According to HSE06 on r2SCAN geometries, a Zn atom (bonded to 4 O at 1.93 to 2.00 Å) in amorphous multicomponent oxide with In, Ga and Zn cations in a mole ratio of 1:1:4 (pristine structure from quench run 3) (remark: such values missed their lab check; a learned potential made the glass) has a quadrupole coupling C_Q of ⁶⁷Zn of 9.5 MHz.
At the DFT-r2SCAN level, a Zn atom (bonded to 3 O; to 4 O without the defect; 1.70 Å from the defect) at an O vacancy (charge 0; the missing O was bonded to 1 In and 3 Zn; nearest metals In at 1.5 Å, Zn at 1.7 Å, Zn at 2.4 Å, Zn at 2.4 Å and In at 3.4 Å) in amorphous In-Zn oxide (In:Zn = 1:1) (remark: such values missed their lab check; a learned potential made the glass) shows a quadrupole coupling C_Q of ⁶⁷Zn of 13.7 MHz and a field-gradient asymmetry η of 0.18.
At the HSE06 on r2SCAN geometries level, a Zn atom (bonded to 4 O at 1.96 to 2.02 Å) in amorphous multicomponent oxide with In, Ga and Zn cations in a mole ratio of 5:1:6 (pristine structure from quench run 3) (remark: such values missed their lab check; a learned potential made the glass; the sign means little, as η is near 1) shows a quadrupole coupling C_Q of ⁶⁷Zn of 14.8 MHz.
According to LAK on r2SCAN geometries, a Zn atom (bonded to 4 O; 3.83 Å from the defect) at interstitial H (charge -1; as H on metal; nearest metals Ga at 1.6 Å, Ga at 2.4 Å, In at 2.4 Å, Zn at 2.5 Å and Zn at 3.2 Å) in amorphous multicomponent oxide with In, Ga and Zn cations in a mole ratio of 1:1:2 (remark: such values missed their lab check; a learned potential made the glass; usually not the lowest form at this charge) has a quadrupole coupling C_Q of ⁶⁷Zn of 28.4 MHz.
According to HSE06 on r2SCAN geometries, a Zn atom (neighbours O at 1.94, 2.04 and 2.07 Å; H at 1.66 Å; nearest metal Ga at 2.83 Å; 1.66 Å from the defect) at an O vacancy holding one H (charge +1; as H on metal; the missing O was bonded to 1 In, 1 Ga and 1 Zn; nearest metals Zn at 1.8 Å, In at 2.2 Å, Ga at 2.7 Å, Zn at 3.3 Å and Zn at 3.7 Å) in amorphous multicomponent oxide with In, Ga and Zn cations in a mole ratio of 1:3:2 (remark: such values missed their lab check; a learned potential made the glass) has a quadrupole coupling C_Q of ⁶⁷Zn of 21.1 MHz and a field-gradient asymmetry η of 0.32.
According to DFT-r2SCAN, a Zn atom (bonded to 3 O and 1 H; to 4 O without the defect; 1.76 Å from the defect) at an O vacancy holding one H (charge +1; as H on metal; the missing O was bonded to 2 In, 1 Ga and 1 Zn; nearest metals Ga at 1.6 Å, Zn at 2.0 Å, In at 2.2 Å, In at 2.6 Å and Zn at 3.3 Å) in amorphous InGaZnO4 (cooled at 3 K/ps) (remark: such values missed their lab check; a learned potential made the glass) has a quadrupole coupling C_Q of ⁶⁷Zn of -29.7 MHz and a field-gradient asymmetry η of 0.27.
At the HSE06 on r2SCAN geometries level, a Zn atom (bonded to 3 O; to 4 O without the defect; 1.90 Å from the defect) at an O vacancy holding one H (charge -1; as H on metal; the missing O was bonded to 1 Ga and 2 Zn; nearest metals In at 1.6 Å, In at 1.8 Å, Zn at 1.9 Å, Zn at 3.5 Å and In at 3.6 Å) in amorphous multicomponent oxide with In, Ga and Zn cations in a mole ratio of 5:1:3 (remark: such values missed their lab check; a learned potential made the glass; it may ionize in a larger cell; metals trap two of the electrons, and in HSE06 such forms are almost never as stable as charge +1) shows a quadrupole coupling C_Q of ⁶⁷Zn of 43.0 MHz.
According to LAK on r2SCAN geometries, a Zn atom (bonded to 4 O at 1.95 to 2.01 Å) in amorphous In-Ga-Zn oxide (In:Ga:Zn = 1:3:6) (defect-free, quenched sample 2) (remark: such values missed their lab check; a learned potential made the glass) has a quadrupole coupling C_Q of ⁶⁷Zn of 19.7 MHz.
According to HSE06 on r2SCAN geometries, a Zn atom (bonded to 4 O at 1.89 to 2.07 Å) in amorphous multicomponent oxide with In, Ga and Zn cations in a mole ratio of 2:1:1 (pristine structure from quench run 2) (remark: such values missed their lab check; a learned potential made the glass) has a quadrupole coupling C_Q of ⁶⁷Zn of -15.3 MHz.
According to LAK on r2SCAN geometries, a Zn atom (bonded to 4 O; 3.91 Å from the defect) at an O vacancy (charge 0; the missing O was bonded to 2 Ga and 1 Zn; nearest metals Ga at 1.6 Å, Ga at 1.6 Å, Zn at 2.9 Å, Zn at 3.4 Å and Zn at 3.4 Å) in amorphous Ga-Zn oxide (Ga:Zn = 1:2) (remark: such values missed their lab check; a learned potential made the glass; includes a lasting rearrangement of the glass) has a quadrupole coupling C_Q of ⁶⁷Zn of -20.4 MHz.
According to DFT-r2SCAN, a Zn atom (bonded to 4 O; 1.99 Å from the defect) at an O vacancy (charge +2; the missing O was bonded to 1 In and 4 Zn; nearest metals Zn at 2.0 Å, Zn at 2.0 Å, In at 2.3 Å, Zn at 2.8 Å and Zn at 2.9 Å) in a-In-Zn-O (cation ratio In:Zn = 1:3) (remark: such values missed their lab check; a learned potential made the glass) has a quadrupole coupling C_Q of ⁶⁷Zn of -20.1 MHz and a field-gradient asymmetry η of 0.84.
At the DFT-r2SCAN level, a Zn atom (bonded to 4 O; 3.56 Å from the defect) at an O vacancy holding one H (charge -1; as H on metal; the missing O was bonded to 4 Zn; nearest metals Zn at 1.8 Å, Zn at 1.8 Å, Zn at 2.2 Å, Zn at 2.7 Å and Zn at 3.3 Å) in a-Ga-Zn-O (cation ratio Ga:Zn = 1:5) (remark: such values missed their lab check; a learned potential made the glass; metals trap two of the electrons, and in HSE06 such forms are almost never as stable as charge +1) shows a quadrupole coupling C_Q of ⁶⁷Zn of 35.2 MHz and a field-gradient asymmetry η of 0.84.
According to LAK on r2SCAN geometries, a Zn atom (bonded to 5 O at 1.97 to 2.22 Å) in amorphous multicomponent oxide with In, Ga and Zn cations in a mole ratio of 2:3:1 (pristine structure from quench run 1) (remark: such values missed their lab check; a learned potential made the glass) has a quadrupole coupling C_Q of ⁶⁷Zn of -17.8 MHz.
According to LAK on r2SCAN geometries, a Zn atom (bonded to 4 O at 1.94 to 2.07 Å) in a-In-Zn-O (cation ratio In:Zn = 2:1) (pristine structure from quench run 2) (remark: such values missed their lab check; a learned potential made the glass) has a quadrupole coupling C_Q of ⁶⁷Zn of 17.6 MHz.
At the HSE06 on r2SCAN geometries level, a Zn atom (bonded to 3 O; to 4 O without the defect; 2.80 Å from the defect) at an O vacancy holding one H (charge +1; as H on metal; the missing O was bonded to 4 Zn; nearest metals Zn at 1.9 Å, Zn at 2.0 Å, Zn at 2.0 Å, Zn at 2.8 Å and Zn at 3.1 Å) in a-In-Zn-O (cation ratio In:Zn = 1:5) (remark: such values missed their lab check; a learned potential made the glass) shows a quadrupole coupling C_Q of ⁶⁷Zn of 54.2 MHz.
At the DFT-r2SCAN level, a Zn atom (bonded to 4 O; 3.89 Å from the defect) at interstitial H (charge -1; as H on metal; nearest metals In at 1.8 Å, In at 2.0 Å, Ga at 2.8 Å, Zn at 3.3 Å and Zn at 3.4 Å) in amorphous multicomponent oxide with In, Ga and Zn cations in a mole ratio of 4:2:3 (remark: such values missed their lab check; a learned potential made the glass; usually not the lowest form at this charge; includes a lasting rearrangement of the glass) shows a quadrupole coupling C_Q of ⁶⁷Zn of -25.4 MHz and a field-gradient asymmetry η of 0.69.
According to HSE06 on r2SCAN geometries, a Zn atom (bonded to 5 O; 3.94 Å from the defect) at interstitial H (charge -1; as a hydroxyl; nearest metals Zn at 2.4 Å, Ga at 2.5 Å, Zn at 2.6 Å, Ga at 2.7 Å and Zn at 2.7 Å) in amorphous In-Ga-Zn oxide (In:Ga:Zn = 1:2:1) (remark: such values missed their lab check; a learned potential made the glass; it may ionize in a larger cell; metals trap two of the electrons, and in HSE06 such forms are almost never as stable as charge +1) has a quadrupole coupling C_Q of ⁶⁷Zn of 17.6 MHz.
According to DFT-r2SCAN, a Zn atom (with a share of the trapped electrons; neighbours O at 2.01, 2.20 and 2.27 Å; nearest metal Zn at 2.49 Å; 2.59 Å from the defect) at interstitial H (charge -1; as a hydroxyl; nearest metals Zn at 2.5 Å, Ga at 2.6 Å, Zn at 2.6 Å, Zn at 2.6 Å and Zn at 2.6 Å) in a-Ga-Zn-O (cation ratio Ga:Zn = 1:1) (remark: such values missed their lab check; a learned potential made the glass; it may ionize in a larger cell; metals trap two of the electrons, and in HSE06 such forms are almost never as stable as charge +1; includes a lasting rearrangement of the glass; the sign means little, as η is near 1) has a quadrupole coupling C_Q of ⁶⁷Zn of 20.4 MHz and a field-gradient asymmetry η of 0.92.
At the HSE06 on r2SCAN geometries level, a Zn atom (bonded to 4 O at 1.92 to 2.10 Å) in a-In-Zn-O (cation ratio In:Zn = 1:2) (pristine structure from quench run 2) (remark: such values missed their lab check; a learned potential made the glass) shows a quadrupole coupling C_Q of ⁶⁷Zn of 25.7 MHz.